At the DFT-r2SCAN level, CaFe₅As₃ (space group P2₁/m) shows a per-atom electron population of the occupied Fe(3d) states of 6.7, a DOS-weighted average of E − E_F over occupied Fe 3d states of -2.96 eV, a per-atom electron population of the occupied As(4s) states of 1.7, a DOS-weighted average of E − E_F over occupied As 4s states of -12.25 eV, a per-atom electron population of the occupied As(4p) states of 4.2 and a DOS-weighted average of E − E_F over occupied As 4p states of -4.36 eV.
According to DFT-r2SCAN, BaSr₂Pt (space group Cc) has a single-crystal elastic constant C11 of 29.9 GPa, a single-crystal elastic constant C12 of 8.9 GPa, a single-crystal elastic constant C13 of 11.9 GPa, a single-crystal elastic constant C22 of 28.5 GPa, a single-crystal elastic constant C23 of 12.5 GPa and a single-crystal elastic constant C33 of 39.8 GPa.
According to DFT-r2SCAN, half-Heusler HfIrAs (space group F-43m) has a PDOS(E_F) of hafnium 5d orbitals per eV per atom of Hf of 0.012, a PDOS(E_F) of iridium 5d orbitals per eV per atom of Ir of 0.001, a PDOS(E_F) of arsenic 4s orbitals per eV per atom of As of 0.00 and a PDOS(E_F) of arsenic 4p orbitals per eV per atom of As of 0.002.
According to DFT-HSE06, CoMn2Ti3(PO4)6 (space group P1) has a calculated E_g^dir of 2.56 eV.
At the r2SCAN shifted to the HSE06 gap level, RaAlSi₅O₂N₇ (space group P1) shows a long-wavelength index of refraction of 1.91, an electronic part of the relative permittivity (ε_el) of 3.65, a refractive index at 589 nm of 1.94, an optical anisotropy Δn in the long-wavelength limit of 0.025, a birefringence at 589 nm of 0.026 and a constringence of 48.
At the DFT-r2SCAN level, ZrCuGaAl (space group Pmmm) shows a perceptual lightness L* of 73, a color coordinate a* of 1, a CIELAB yellow-blue coordinate b* of -5 and a C* (CIELAB color) of 5.
According to DFT-HSE06, RaCm₂F₈ (space group C2/m) has a calculated band gap of 7.0 eV.
At the DFT-r2SCAN level, Ti₂NiSb₂ (space group P6₃/mmc) shows an electric field gradient V_zz at Ti of -2.07 ×10²¹ V/m², an electric field gradient asymmetry η at the titanium nucleus of 0.08, a modulus of the titanium nuclear quadrupole coupling e²Qq/h of 12.3 MHz, a highest Ti NQR frequency of 2.64 MHz, an electric field gradient V_zz at Ni of -3.22 ×10²¹ V/m² and an electric field gradient asymmetry η at the nickel nucleus of 0.03.
At the DFT-HSE06 level, PaCuGeO (space group P4/nmm) shows a calculated band gap of 0.0 eV.
According to DFT-r2SCAN, Y₂InN (space group R3̄m) has a (ρλ)_max (worst transport axis) of 28.3 ×10⁻¹⁶ Ω m².
According to DFT-r2SCAN, BaAg₂TiO₄ (space group I222) has an energy separation between the two highest valence bands of 1.23 eV.
At the DFT-r2SCAN level, ScFeGa (space group Amm2) shows a volume of 16 Å³ per atom.
At the r2SCAN+U level, CuTi₂O₂(PO₄)₂ (space group P2₁/c) shows an electric field gradient V_zz at Cu of -19.7 ×10²¹ V/m², an electric field gradient asymmetry η at the copper nucleus of 0.18, a modulus of the copper nuclear quadrupole coupling e²Qq/h of 105 MHz, a highest Cu NQR frequency of 52.7 MHz, an electric field gradient V_zz at Ti of -3.71 ×10²¹ V/m² and an electric field gradient asymmetry η at the titanium nucleus of 0.84.
At the DFT-r2SCAN level, Mg₂NiSn₂ (space group C2/m) shows a minimum Ni–Sn interatomic distance of 2.56 Å and a minimum Mg–Ni interatomic distance of 2.78 Å.
At the DFT-r2SCAN level, PbTcO3 (space group Fd-3m) shows a C_abs/V of a small sphere in water (400–700 nm) of 7.7 μm²/μm³ and a C_abs/V of a small sphere in water (700–1350 nm) of 12 μm²/μm³.
According to r2SCAN shifted to the HSE06 gap, La₂ONBr (space group C2/m) has a long-wavelength index of refraction of 2.14, an electronic part of the relative permittivity (ε_el) of 4.58, a refractive index at 589 nm of 2.22, an optical anisotropy Δn in the long-wavelength limit of 0.150, a birefringence at 589 nm of 0.162 and a constringence of 20.